Calculations on AgTe$_{2}$S (Cm) with r2SCAN+rVV10 yield a nearest neighbours (Te–S) of 2.42 Å, a nearest neighbours (Ag–S) of 2.53 Å and a nearest neighbours (Ag–Te) of 2.79 Å.

With r2SCAN+U, we obtain for Cu2CoMn3(PO4)6 (P1) a nearest neighbours (P–O) of 1.49 Å, a nearest neighbours (Mn–O) of 1.83 Å, a nearest neighbours (Co–O) of 1.86 Å and a nearest neighbours (Cu–O) of 1.97 Å.

Calculations on Ba$_{6}$BiAs$_{2}$Br$_{3}$ (C2/m) with r2SCAN+rVV10 yield a nearest neighbours (Ba–As) of 3.24 Å, a nearest neighbours (Ba–Bi) of 3.39 Å and a nearest neighbours (Ba–Br) of 3.43 Å.

Calculations on Li$_{2}$SnBr$_{6}$ (R$\bar{3}$) with r2SCAN+rVV10 yield a nearest neighbours (Sn–Br) of 2.63 Å and a nearest neighbours (Li–Br) of 2.71 Å.

With r2SCAN+rVV10, we obtain for C$_{10}$H$_{8}$N$_{2}$O$_{5}$ (Ima2) a nearest neighbours (H–O) of 1.01 Å, a nearest neighbours (H–N) of 1.02 Å, a nearest neighbours (C–H) of 1.08 Å, a nearest neighbours (C–O) of 1.23 Å and a nearest neighbours (C–N) of 1.32 Å.

Calculations on RhPt$_{2}$Cu (P4/mmm) with r2SCAN yield a nearest neighbours (Pt–Cu) of 2.65 Å and a nearest neighbours (Rh–Rh) of 2.74 Å.

Calculations on FeNi (P-6m2) with r2SCAN yield a nearest neighbours (Fe–Fe) of 2.50 Å and a nearest neighbours (Ni–Ni) of 2.50 Å.

Calculations on ZnAl (Cm) with r2SCAN yield a nearest neighbours (Zn–Al) of 2.73 Å and a nearest neighbours (Zn–Zn) of 2.73 Å.